Simulation summary

Q: What does PBEsol give for Fe6IrPtTi8 (space group I4/mmm) (remark: without LO-TO splitting)?
A: The highest phonon wavenumber at q = 0 (without LO–TO splitting) is 369 1/cm.

Task: estimate the MACE-MPA-0 (machine-learned potential) result for CoPt2Ni9 (space group P4/mmm) (remark: without LO-TO splitting).
Answer: highest phonon wavenumber at q = 0 (without LO–TO splitting) 255 1/cm

Q: What does EAM (force field) give for Ti3Co4Pt (space group R-3m) (remark: without LO-TO splitting)?
A: The highest phonon wavenumber at q = 0 (without LO–TO splitting) is 287 1/cm.

Task: estimate the PET-OMat-S (machine-learned potential) result for CoPtMn2 (space group I-4m2) (remark: without LO-TO splitting).
Answer: highest phonon wavenumber at q = 0 (without LO–TO splitting) 251 1/cm